DFT results

compound	symmetry	system	method	result
BeCl2	#122	-	r2SCAN+rVV10	lattice thermal conductivity in r2SCAN with dispersion forces at 300 K in the best direction 6.1 W/(m K)
HfSi2As2S2	#164	temperature: 300	r2SCAN+D4	lattice thermal conductivity in r2SCAN with dispersion forces at 300 K in the best direction 48.1 W/(m K); mean lattice thermal conductivity with one isotope of each element at 300 K by the Boltzmann equation in r2SCAN 32.97 W/(m K); share of the heat-carrying phonons' scattering that is by four-phonon collisions at 300 K by the Boltzmann equation in r2SCAN 11.9 %; free path beyond which half of the heat is carried at 300 K by the Boltzmann equation in r2SCAN 157.6 nm; lattice thermal conductivity along a at 300 K by the Boltzmann equation in r2SCAN 48.07 W/(m K); lattice thermal conductivity along b at 300 K by the Boltzmann equation in r2SCAN 48.07 W/(m K)